{"formula": "(11-5) Th5InTe4 surface", "sg": "P2/m, monoclinic", "xc": "r2SCAN+rVV10", "electron work function [eV]": 2.92}
{"formula": "Bi2O3", "sg": "P-1, triclinic", "xc": "r2SCAN+D4", "formation energy [eV per atom]": -1.30, "experiment": "Bi2O3 (P21/c): formation enthalpy = -573.9 kJ/mol"}
{"formula": "Nb6AgBi", "sg": "Cmcm", "xc": "r2SCAN", "formation energy [eV per atom]": 0.05}
{"formula": "MoSn5HfCd6Ag11Te12Se12", "sg": "P1, triclinic", "xc": "r2SCAN+rVV10", "remark": "the magnetic order is undecided", "magnetic moment [μB per atom]": 0.02}